Formula, System, Functional, Remark, Result
In₂O₃ (amorphous), "O atom (neighbours In at 2.10 Å (which has 5 O), In at 2.10 Å (4 O), In at 2.26 Å (5 O), In at 2.34 Å (5 O); 2.89 Å from the defect) at an O vacancy holding one H (charge 0; as H on metal; the missing O was bonded to 4 In; nearest metals In at 2.4 Å, In at 2.5 Å, In at 2.5 Å, In at 2.5 Å and In at 2.6 Å)", LAK on r²SCAN geometries, a learned potential made the glass; it may ionize in a larger cell; this form is never the stable one in HSE06, s-orbital spin population in the atom's PAW sphere 0.006 electrons; l = 1 projected spin population in the atom's PAW augmentation sphere 0.048 electrons
amorphous In-Ga oxide (In:Ga = 2:1), "O atom (neighbours In at 2.14 Å (which has 3 O), In at 2.18 Å (5 O), In at 2.19 Å (6 O), In at 2.39 Å (6 O); 2.81 Å from the defect) at an O vacancy holding one H (charge 0; as H on metal; the missing O was bonded to 2 In and 2 Ga; nearest metals Ga at 1.9 Å, Ga at 2.1 Å, In at 2.2 Å, In at 2.6 Å and Ga at 3.4 Å)", DFT-r2SCAN, a learned potential made the glass; the structure isn't a minimum in HSE06; it may ionize in a larger cell; this form is never the stable one in HSE06, s-orbital spin population in the atom's PAW sphere 0.010 electrons; l = 1 projected spin population in the atom's PAW augmentation sphere 0.074 electrons
amorphous In-Ga-Zn-O (In:Ga:Zn = 1:1:4), "O atom (neighbours Zn at 1.90 Å (which has 4 O), Zn at 1.95 Å (4 O), Zn at 1.97 Å (4 O), Zn at 2.10 Å (4 O); 3.32 Å from the defect) at an O vacancy with one H 2.2 Å away (charge 0; as H on metal; the missing O was bonded to 4 Zn; the metals nearest to the vacant site are Zn at 1.5 Å, Zn at 2.3 Å, Zn at 2.9 Å, Zn at 3.1 Å and Zn at 3.2 Å)", LAK on r²SCAN geometries, a learned potential made the glass; it may ionize in a larger cell; this form is never the stable one in HSE06, s-orbital spin population in the atom's PAW sphere 0.005 electrons; l = 1 projected spin population in the atom's PAW augmentation sphere 0.035 electrons
amorphous In-Ga-Zn oxide (In:Ga:Zn = 3:1:2), "Ga atom (neighbours O at 1.94, 1.95, 1.99 and 2.01 Å; H at 1.65 Å; nearest metal Ga at 2.97 Å; 1.65 Å from the defect) at an O vacancy holding one H (charge 0; as H on metal; the missing O was bonded to 2 In and 1 Ga; nearest metals Ga at 1.8 Å, In at 2.4 Å, In at 2.5 Å, Ga at 3.1 Å and Zn at 3.2 Å)", HSE06 on r²SCAN geometries, a learned potential made the glass; it may ionize in a larger cell; this form is never the stable one in HSE06, s-orbital spin population in the atom's PAW sphere 0.012 electrons; l = 1 projected spin population in the atom's PAW augmentation sphere 0.020 electrons; d component of the site-projected spin magnetisation (PAW sphere) 0.004 electrons
amorphous In-Ga-Zn-O (In:Ga:Zn = 2:3:1), "O atom (neighbours Ga at 1.87 Å (which has 4 O), Ga at 1.91 Å (3 O), In at 2.24 Å (6 O); 5.46 Å from the defect) at an O vacancy holding one H (charge 0; as H on metal; the missing O was bonded to 1 In, 2 Ga and 1 Zn; nearest metals Ga at 1.8 Å, Ga at 2.2 Å, In at 2.4 Å, Zn at 2.9 Å and Ga at 3.6 Å)", HSE06 on r²SCAN geometries, a learned potential made the glass; it may ionize in a larger cell; this form is never the stable one in HSE06, s-orbital spin population in the atom's PAW sphere 0.010 electrons; l = 1 projected spin population in the atom's PAW augmentation sphere 0.041 electrons
amorphous In-Ga-Zn-O (In:Ga:Zn = 2:1:2), "O atom (neighbours Ga at 1.93 Å (which has 4 O), In at 2.20 Å (4 O), In at 2.31 Å (6 O), In at 2.35 Å (6 O); 2.48 Å from the defect) at an O vacancy with one H 3.6 Å away (charge 0; as H on metal; the missing O was bonded to 1 In, 1 Ga and 1 Zn; the metals nearest to the vacant site are In at 1.9 Å, In at 2.0 Å, In at 2.1 Å, In at 3.3 Å and In at 3.8 Å)", HSE06 on r²SCAN geometries, a learned potential made the glass; this form is never the stable one in HSE06, s-orbital spin population in the atom's PAW sphere 0.007 electrons; l = 1 projected spin population in the atom's PAW augmentation sphere 0.052 electrons
amorphous InGaZnO4 of low density (5.53 g/cm³), "O atom (neighbours In at 2.07 Å (which has 4 O), In at 2.13 Å (5 O), In at 2.13 Å (5 O); 2.58 Å from the defect) at an O vacancy with one H 3.2 Å away (charge 0; as H on metal; the missing O was bonded to 3 In and 1 Ga; the metals nearest to the vacant site are In at 1.9 Å, Zn at 2.1 Å, In at 2.3 Å, Ga at 3.0 Å and Ga at 3.5 Å)", LAK on r²SCAN geometries, a learned potential made the glass; this form is never the stable one in HSE06, s-orbital spin population in the atom's PAW sphere 0.010 electrons; l = 1 projected spin population in the atom's PAW augmentation sphere 0.056 electrons
amorphous ternary oxide containing indium and zinc in a mole ratio of 2 to 1, "O atom (neighbours Zn at 2.09 Å (which has 4 O), In at 2.10 Å (3 O), In at 2.17 Å (6 O), In at 2.27 Å (6 O); 3.16 Å from the defect) at an O vacancy holding one H (charge 0; as H on metal; the missing O was bonded to 3 In; nearest metals In at 1.8 Å, In at 2.3 Å, In at 2.3 Å, Zn at 3.1 Å and In at 3.5 Å)", HSE06 on r²SCAN geometries, a learned potential made the glass; it may ionize in a larger cell; this form is never the stable one in HSE06, s-orbital spin population in the atom's PAW sphere 0.004 electrons; l = 1 projected spin population in the atom's PAW augmentation sphere 0.040 electrons
amorphous ternary oxide containing indium and gallium in a mole ratio of 1 to 2, "In atom (neighbours O at 2.04, 2.05, 2.08 and 2.13 Å; nearest metal Ga at 3.12 Å; 5.6 Å from the defect) at an O vacancy (charge +1; the missing O was bonded to 1 In and 2 Ga; nearest metals Ga at 2.0 Å, In at 2.0 Å, Ga at 2.5 Å, Ga at 3.0 Å and Ga at 3.4 Å)", HSE06 on r²SCAN geometries, a learned potential made the glass; this form is never the stable one in HSE06, s-orbital spin population in the atom's PAW sphere 0.003 electrons; l = 1 projected spin population in the atom's PAW augmentation sphere 0.001 electrons; d component of the site-projected spin magnetisation (PAW sphere) 0.001 electrons
amorphous In-Ga-Zn-O (In:Ga:Zn = 4:2:3), "H atom (neighbours Zn at 1.64 Å (which has 3 O), In at 2.15 Å (4 O); nearest O at 2.78 and 2.79 Å) at an O vacancy holding one H (charge 0; as H on metal; the missing O was bonded to 2 In and 2 Zn; nearest metals In at 1.9 Å, Zn at 2.2 Å, In at 2.3 Å, Zn at 2.3 Å and In at 3.3 Å)", DFT-r2SCAN, a learned potential made the glass; this form is never the stable one in HSE06, s-orbital spin population in the atom's PAW sphere 0.028 electrons
amorphous In-Ga-Zn oxide (In:Ga:Zn = 2:1:1), "In atom (neighbours O at 2.09, 2.12 and 2.17 Å; H at 1.91 Å; nearest metal Ga at 3.17 Å; 1.71 Å from the defect) with the most spin in its sphere at an O vacancy holding one H (charge 0; as H on metal; the missing O was bonded to 2 In and 1 Ga; nearest metals In at 1.7 Å, Ga at 2.0 Å, In at 2.2 Å, Zn at 3.8 Å and In at 3.9 Å)", LAK on r²SCAN geometries, a learned potential made the glass; it may ionize in a larger cell; this form is never the stable one in HSE06, s-orbital spin population in the atom's PAW sphere 0.075 electrons; l = 1 projected spin population in the atom's PAW augmentation sphere 0.054 electrons; d component of the site-projected spin magnetisation (PAW sphere) 0.009 electrons
amorphous In-Ga oxide (In:Ga = 1:1), "O atom (neighbours Ga at 1.96 Å (which has 5 O), Ga at 1.99 Å (4 O), In at 2.31 Å (6 O), In at 2.41 Å (7 O); 2.33 Å from the defect) at an O vacancy with one H 3.1 Å away (charge 0; as H on metal; the missing O was bonded to 1 In and 2 Ga; the metals nearest to the vacant site are Ga at 1.9 Å, Ga at 2.2 Å, In at 2.2 Å, Ga at 2.6 Å and Ga at 3.5 Å)", LAK on r²SCAN geometries, a learned potential made the glass; it may ionize in a larger cell; this form is never the stable one in HSE06, s-orbital spin population in the atom's PAW sphere 0.005 electrons; l = 1 projected spin population in the atom's PAW augmentation sphere 0.052 electrons
amorphous ternary oxide containing indium and zinc in a mole ratio of 1 to 5, "In atom (neighbours O at 2.03, 2.10, 2.12 and 2.20 Å; nearest metal Zn at 2.86 Å; 1.77 Å from the defect) with the most spin in its sphere at an O vacancy with one H 3.3 Å away (charge 0; as H on metal; the missing O was bonded to 4 Zn; the metals nearest to the vacant site are In at 1.8 Å, Zn at 2.0 Å, Zn at 2.1 Å, In at 2.5 Å and Zn at 3.4 Å)", DFT-r2SCAN, a learned potential made the glass; it may ionize in a larger cell; this form is never the stable one in HSE06, s-orbital spin population in the atom's PAW sphere 0.034 electrons; l = 1 projected spin population in the atom's PAW augmentation sphere 0.054 electrons; d component of the site-projected spin magnetisation (PAW sphere) 0.014 electrons
amorphous ternary oxide containing gallium and zinc in a mole ratio of 1 to 5, "Zn atom (neighbours O at 1.94, 1.94, 1.94 and 2.11 Å; nearest metal Zn at 2.86 Å; 7.27 Å from the defect) at an O vacancy holding one H (charge 0; as H on metal; the missing O was bonded to 1 Ga and 2 Zn; nearest metals Zn at 1.8 Å, Zn at 2.1 Å, Zn at 2.7 Å, Ga at 2.7 Å and Zn at 2.8 Å)", LAK on r²SCAN geometries, a learned potential made the glass; this form is never the stable one in HSE06, s-orbital spin population in the atom's PAW sphere 0.002 electrons; l = 1 projected spin population in the atom's PAW augmentation sphere 0.003 electrons; d component of the site-projected spin magnetisation (PAW sphere) 0.002 electrons
amorphous In-Ga-Zn-O (In:Ga:Zn = 1:4:1), "Ga atom (neighbours O at 1.86, 1.88, 1.90, 2.05 and 2.10 Å; nearest metal Zn at 3.08 Å; 4.56 Å from the defect) at an O vacancy with one H 3.7 Å away (charge 0; as H on metal; the missing O was bonded to 3 Ga; the metals nearest to the vacant site are Ga at 1.5 Å, Zn at 2.1 Å, Ga at 2.6 Å, Ga at 3.1 Å and In at 4.0 Å)", LAK on r²SCAN geometries, a learned potential made the glass; this form is never the stable one in HSE06, s-orbital spin population in the atom's PAW sphere 0.001 electrons; l = 1 projected spin population in the atom's PAW augmentation sphere 0.001 electrons; d component of the site-projected spin magnetisation (PAW sphere) 0.001 electrons
amorphous Ga-Zn oxide (Ga:Zn = 5:1), "O atom (neighbours Ga at 1.86 Å (which has 5 O), Ga at 1.86 Å (3 O), Zn at 1.99 Å (5 O); 3.25 Å from the defect) at an O vacancy (charge +1; the missing O was bonded to 3 Ga; nearest metals Ga at 1.9 Å, Ga at 2.1 Å, Ga at 2.9 Å, Ga at 3.0 Å and Zn at 3.5 Å)", DFT-r2SCAN, a learned potential made the glass; this form is never the stable one in HSE06, s-orbital spin population in the atom's PAW sphere 0.004 electrons; l = 1 projected spin population in the atom's PAW augmentation sphere 0.040 electrons
amorphous In-Ga-Zn-O (In:Ga:Zn = 3:1:1), "In atom (neighbours O at 2.14, 2.16, 2.20, 2.21, 2.26 and 2.27 Å; nearest metal In at 3.04 Å; 3.78 Å from the defect) at an O vacancy holding one H (charge 0; as H on metal; the missing O was bonded to 3 In; nearest metals In at 2.0 Å, In at 2.1 Å, In at 2.1 Å, Ga at 3.5 Å and In at 3.8 Å)", DFT-r2SCAN, a learned potential made the glass; it may ionize in a larger cell; this form is never the stable one in HSE06, s-orbital spin population in the atom's PAW sphere 0.004 electrons; l = 1 projected spin population in the atom's PAW augmentation sphere 0.001 electrons; d component of the site-projected spin magnetisation (PAW sphere) 0.001 electrons
amorphous ternary oxide containing indium and gallium in a mole ratio of 3 to 1, "In atom (neighbours O at 2.17, 2.24, 2.24, 2.24 and 2.31 Å; nearest metal Ga at 2.96 Å; 1.95 Å from the defect) with the most spin in its sphere at an O vacancy with one H 3.2 Å away (charge 0; as H on metal; the missing O was bonded to 4 In; the metals nearest to the vacant site are In at 1.9 Å, In at 2.0 Å, In at 2.4 Å, In at 3.8 Å and In at 3.8 Å)", HSE06 on r²SCAN geometries, a learned potential made the glass; it may ionize in a larger cell; this form is never the stable one in HSE06, s-orbital spin population in the atom's PAW sphere 0.156 electrons; l = 1 projected spin population in the atom's PAW augmentation sphere 0.060 electrons; d component of the site-projected spin magnetisation (PAW sphere) 0.007 electrons
amorphous In-Ga-Zn-O (In:Ga:Zn = 1:3:6), "O atom (neighbours Zn at 2.00 Å (which has 4 O), Zn at 2.04 Å (5 O), In at 2.28 Å (5 O), Zn at 2.37 Å (4 O), In at 2.53 Å (5 O); 2.25 Å from the defect) at an O vacancy with one H 2.8 Å away (charge 0; as H on metal; the missing O was bonded to 2 In, 1 Ga and 1 Zn; the metals nearest to the vacant site are In at 1.2 Å, Zn at 1.9 Å, Ga at 2.5 Å, In at 3.2 Å and Zn at 3.4 Å)", LAK on r²SCAN geometries, a learned potential made the glass; it may ionize in a larger cell; this form is never the stable one in HSE06, s-orbital spin population in the atom's PAW sphere 0.013 electrons; l = 1 projected spin population in the atom's PAW augmentation sphere 0.071 electrons
amorphous ternary oxide containing indium and gallium in a mole ratio of 1 to 5, "Ga atom (neighbours O at 1.85, 1.85, 1.87, 2.02 and 2.35 Å; nearest metal Ga at 2.76 Å; 4.1 Å from the defect) at an O vacancy with one H 2.1 Å away (charge 0; as H on metal; the missing O was bonded to 3 Ga; the metals nearest to the vacant site are Ga at 1.7 Å, Ga at 2.2 Å, Ga at 2.4 Å, Ga at 3.2 Å and Ga at 3.4 Å)", HSE06 on r²SCAN geometries, a learned potential made the glass; this form is never the stable one in HSE06, s-orbital spin population in the atom's PAW sphere 0.002 electrons; l = 1 projected spin population in the atom's PAW augmentation sphere 0.002 electrons; d component of the site-projected spin magnetisation (PAW sphere) 0.000 electrons